Computed values

r²SCAN gives Pt4Y3Ba8O18 (Pm-3m, cubic) an electronic density of states N(EF) with SO coupling of 0.56 per eV per atom.
r2SCAN+U predicts that V3Ba2F10 (C2/m, monoclinic) has an effective mass of electrons of 0.55 mₑ.